First-principles data

## SrZnOTe in P6₃mc
LDA results
remark: doubtful: it includes the strain energy of another functional's geometry
ΔHf: -1.7 eV atom⁻¹

## TaTiSb in P4/nmm
r2SCAN results
ΔHf: -0.1 eV atom⁻¹

## ordered Hf₀.₅Ti₀.₅Al₃ in P4/mmm
MACE-MPA-0 (machine-learned potential) results
ΔHf: -0.4 eV atom⁻¹

## Nb₄Pt in C2/m
optB88-vdW results
remark: doubtful: it includes the strain energy of another functional's geometry
ΔHf: -0.2 eV atom⁻¹

## Ru₃LiSi₂ in P4/mmm
optB88-vdW results
remark: doubtful: it includes the strain energy of another functional's geometry
ΔHf: -0.3 eV atom⁻¹

## LuTiAl6 in P-6m2
r2SCAN+D3(BJ) results
ΔHf: -0.4 eV atom⁻¹

## Y₃SiC in Pm3̄m
LDA results
ΔHf: -0.6 eV atom⁻¹

## Sc3InO in Pmmm
MS2 results
ΔHf: -1.5 eV atom⁻¹

## NbGeP in P4/nmm
HSE06 results
ΔHf: -0.6 eV atom⁻¹

## CaHgBr₂ in R3̄m
RPA@r2SCAN results
ΔHf: -1.8 eV atom⁻¹

## PtClBr₃ in Cc
r2SCAN results
remark: doubtful: it includes the strain energy of another functional's geometry
ΔHf: -0.5 eV atom⁻¹

## WRuAg₂ in Amm2
r2SCAN+SOC results
ΔHf: 0.6 eV atom⁻¹

## Ga₅AlPN₅ in P3m1
PET-OMat-S (machine-learned potential) results
ΔHf: -0.5 eV atom⁻¹

## LaIrCu in Imma
MACE-MPA-0 (machine-learned potential) results
ΔHf: -0.5 eV atom⁻¹

## CsYIn₂Br₆ in R3
HSE06 results
ΔHf: -1.6 eV atom⁻¹

## Mg2Zn4Se4STe in P1
WC results
remark: doubtful: it includes the strain energy of another functional's geometry
ΔHf: -0.8 eV atom⁻¹